Simulation summary

Q: What does r2SCAN give for Y2Ni2Pt5Cu (P4/mbm)?
A: The d_NN(Ni–Pt) is 2.51 Å, the d_NN(Y–Ni) is 2.58 Å and the d_NN(Pt–Cu) is 2.75 Å.

Task: estimate the r2SCAN result for Sr2LaIrO6 (R-3).
Answer: mean Bader basin volume V_Bader of Sr 17.2 Å³, mean Bader basin volume V_Bader of La 18.0 Å³, mean Bader basin volume V_Bader of Ir 11.2 Å³ and mean Bader basin volume V_Bader of O 14.1 Å³

Q: What does HSE06 give for InIrO4 (P2_1/c)?
A: The computed energy gap is 0.87 eV.

Task: estimate the r2SCAN + SOC result for VFe4 (I4/m).
Answer: magnetocrystalline anisotropy constant 0.55 MJ/m³, magnetocrystalline anisotropy (MCA) 0.041 meV per magnetic atom, anisotropy field 0.89 T, magnetic hardness parameter κ 0.54, upper limit of the energy product 478 kJ/m³ and magnetization due to electron spin 1.55 T